DFT results

We ran DFT-r2SCAN on Al2NbRh (space group #123) and found that its ΔH_f is -0.8 eV/atom.
We ran DFT-HSE06 on the Sb_{Te} defect (site 2 of 3) in SeTe2Zn3 (space group #25) (1 out of 8) (remark: doubtful: it includes the strain energy of another functional's geometry) and found that its substitutional energy is 1.9 eV.
We ran DFT (LDA) on the neutral V_{As} defect (site 4 of 7) in As7Ga8Sb (space group #6) (supercell of 32 atoms) and found that its theoretical occupied-unoccupied gap is 0.000 eV.
We ran HSEsol on NiRh3 (space group #69) and found that its theoretical bandgap energy is 0.0 eV.
We ran DFT (LDA) on the neutral Cl_{i} defect in Cl6InNiRb (space group #149) (supercell of 27 atoms) (remark: doubtful) and found that its theoretical maximum gap around the Fermi energy is 1.290 eV.
When a Ga3GeLa3(010) slab (space group #44) (slab thickness = 4.4 Å) is calculated with DFT-r2SCAN, the electron work function is 3.1 eV.
We ran HISS on a thin (110)-oriented layer of InPdPtY (roughly 12 Å in thickness, outermost In sites occupied by Cd) and found that its electron work function is 3.6 eV.
We ran DFT-r2SCAN on HfIrPtNi (space group Pmmm) and found that its a is 3.814 Å, its lattice parameter b is 3.881 Å and its length of lattice vector c is 4.001 Å.
When the (11-20) surface of Mg7Pd2Ag (space group P3m1) (9.2 Å film) is calculated with vdW-DF-C09 (remark: doubtful), the D(E) averaged from about 0.2 eV below to about 0.2 eV above E_F is 0.405 states/eV per atom.
We ran PBEsol+DMFT on the (110) surface of Ni8Sb (space group I4/mmm) (10.6 Å film) and found that its long-time d-shell moment in the paramagnet (maximum over sites) is 0.450 μB, its maximum equal-time d-shell moment is 1.017 μB and its mass enhancement factor is 2.257.
When La4Y2Sn3N2 (space group Imm2) is calculated with DFT-r2SCAN, the ΔH_f is -1.2 eV/atom.
We ran DFT-PBEsol on a Ca3Ge4Zn2(010) slab (space group #12) (slab thickness = 6.3 Å) and found that its surface energy σ is 1.0 J/m^2.
We ran r2SCANh on Ag2AlGaSe4 (space group #7) (remark: doubtful: it includes the strain energy of another functional's geometry) and found that its mixing energy relative to AgAlSe2 and AgGaSe2 in the Pna21 structure is 1.182 meV atom⁻¹.
We ran DFT-HSE06 on a (010) film of Sc3RhGaAl2Sn2 (about 12 Å thick ({10-10} on the underlying hexagonal axes)) and found that its electron work function is 3.8 eV.
When the Nb_{Cu} defect in delafossite CuO2Y (space group #166) (14.3% Nb doping) is calculated with DFT-r2SCAN (remark: doubtful: the cells may differ in a second way, such as a distortion that only some of them made, so their differences needn't come from the stated change), the average distance from the dopant site to its 2 nearest neighbors is 1.936 Å and the relative variation of the volume per atom is -0.385 %.
When a lithium chloride(10-10) slab (space group #194) (slab thickness = 12.3 Å) is calculated with DFT-PBEsol, the conduction band minimum below the vacuum level is 1.8 eV.
When the B_{C} defect in CSi11 (space group #156) (1 out of 4) is calculated with PET-OMAD-S (machine-learned potential), the substitutional energy is -1.0 eV.
We ran DFT-PBEsol on CoPd2Pt2Ni4 (space group Imm2) and found that its total magnetic moment per atom is 0.7 μB/atom.
We ran DFT-PBEsol on the neutral V_{Mo} defect (site 3 of 4) in Mo7Pt3W2 (space group #6) (24-atom simulation cell, with respect to the elemental phases) and found that its formation energy E_f is 2.7 eV.
When AlInSSe (space group #62) is calculated with LAK, the theoretical bandgap energy is 1.0 eV.
When a Ge2STe(110) slab (space group #11) (slab thickness = 13.1 Å) is calculated with DFT (LDA), the conduction band minimum below the vacuum level is 4.3 eV.
We ran MACE-MPA-0 (machine-learned potential) on a CoSb2Y(101) slab (space group #129) (slab thickness = 7.8 Å) and found that its surface energy σ is 0.6 J/m^2.
When an isolated sheet of Ga3In3SSe5 is calculated with DFT-HSE06, the ionization potential is 6.3 eV.
When a thin (100)-oriented layer of B2CoMo2 (roughly 11 Å in thickness, outermost Co sites occupied by Rh) is calculated with mBEEF, the electron work function is 4.5 eV.